DFT results

Q: What does HSE give for BaHOAt (space group C2/m, no. 12)?
A: The average bond length from Ba to its 3 closest atoms is 2.635 angstrom.

Q: What does HSE give for Ba2Ti3O8 (space group C2/m)?
A: The average bond length from Ba to its 3 closest atoms is 2.548 angstrom.